| Crystal | Symmetry | System | Theory | Remark | Result | lab value |
|---|---|---|---|---|---|---|
| Na2InBiI6 | R3 | - | LDA | - | hole effective mass (harmonic mean over directions) 0.504 m_0 | - |
| Al$_{2}$In$_{4}$SbPAs$_{4}$ | Cm | - | PBEsol | doubtful: the gap is so narrow that the bands may be inverted | hole effective mass (harmonic mean over directions) 0.073 m_0 | - |
| RbNiO$_{6}$I | P312 | - | r2SCAN | doubtful | hole effective mass (harmonic mean over directions) 4.219 m_0 | - |
| hexagonal SrNiO$_{3}$ | - | - | HISS | doubtful | hole effective mass (harmonic mean over directions) 1.931 m_0 | - |
| Bi$_{2}$O$_{2}$S | Pnnm | - | PBEsol | doubtful | hole effective mass (harmonic mean over directions) 0.790 m_0 | - |
| C$_{12}$H$_{10}$Cl$_{2}$HgN$_{2}$O$_{4}$ | P$\bar{1}$ | at 2 gigapascals | HSE06+D3 | doubtful | hole effective mass (harmonic mean over directions) 1.834 m_0 | - |
| YTaN2O | Fmmm | on the lattice of LaTaN2O | SCAN | - | hole effective mass (harmonic mean over directions) 0.398 m_0 | - |
| CaSbSe$_{3}$ | R$\bar{3}$ | - | rev-vdW-DF2 | - | hole effective mass (harmonic mean over directions) 1.182 m_0 | - |
| ordered GeTe$_{0.5}$S$_{1.5}$ | C2 | [010] axis strained uniaxially by -1% | TASK | - | hole effective mass (harmonic mean over directions) 1.412 m_0 | - |
| Ga2Si2S7 | C2/m | - | SCAN | doubtful | hole effective mass (harmonic mean over directions) 1.599 m_0 | - |
| Ag$_{2}$MnTeO$_{6}$ | R3 | - | mBEEF | doubtful | hole effective mass (harmonic mean over directions) 2.233 m_0 | - |
| ordered IrAsTe$_{0.25}$S$_{0.75}$ | R3 | - | PBEsol | - | hole effective mass (harmonic mean over directions) 0.536 m_0; arithmetic mean of the Voigt and Reuss shear moduli 108.0 GPa; Hill-averaged Young's modulus 269.6 GPa; elastic tensor component C$_{11}$ 326.8 GPa; elastic tensor component C$_{12}$ 115.0 GPa | - |
| CS2 | P42/mnm | +2.25% biaxial strain in the (001) plane | vdW-DF | doubtful | hole effective mass (harmonic mean over directions) 1.109 m_0 | - |
| C$_{5}$H$_{5}$Cl$_{3}$Ti | P2$_{1}$/m | at 0.5 gigapascals | HSE06+D3(BJ) | doubtful | hole effective mass (harmonic mean over directions) 3.667 m_0 | - |
| C$_{8}$H$_{12}$S$_{4}$ | P$\bar{1}$ | - | LDA | - | hole effective mass (harmonic mean over directions) 2.033 m_0 | - |
| TlAu$_{2}$PO$_{4}$ | I$\bar{4}$2m | - | LDA | - | hole effective mass (harmonic mean over directions) 1.079 m_0 | - |
| Bi$_{3}$AlO$_{6}$ | R3 | at 9 gigapascals | r2SCAN | - | hole effective mass (harmonic mean over directions) 1.217 m_0 | - |
| CaPb$_{3}$Ge$_{2}$O$_{8}$ | C2 | [010] axis strained uniaxially by +1% | PBEsol | doubtful | hole effective mass (harmonic mean over directions) 1.175 m_0 | - |
| brookite TiO2 | Pbca | -0.75% uniaxial strain along [100] | r2SCAN | - | hole effective mass (harmonic mean over directions) 1.472 m_0; strain energy 0.491 meV per atom; longitudinal stress in uniaxial tension (+) or compression (−) -1.535 GPa | unstrained TiO2 (anatase, I41/amd): hole mass 0.8 m_e |
| C$_{4}$H$_{3}$F$_{2}$N | Pbca | at 3 gigapascals | LDA | - | hole effective mass (harmonic mean over directions) 1.780 m_0 | - |
| Ca$_{2}$CdPSb | Cmc2$_{1}$ | - | PBEsol | - | hole effective mass (harmonic mean over directions) 0.441 m_0 | - |
| CaTa$_{2}$O$_{6}$ | C2/m | - | PBEsol | doubtful | hole effective mass (harmonic mean over directions) 1.339 m_0 | - |
| C$_{4}$H$_{4}$AlI$_{3}$N$_{2}$ | P$\bar{1}$ | in the unit cell of C$_{4}$H$_{4}$GaI$_{3}$N$_{2}$ | rVV10 | doubtful | hole effective mass (harmonic mean over directions) 1.611 m_0 | - |
| ordered Ge$_{0.4}$Si$_{0.6}$ | Imma | biaxially strained by +2% in the (010) plane | PBEsol | doubtful: the gap is so narrow that the bands may be inverted | hole effective mass (harmonic mean over directions) 0.140 m_0 | - |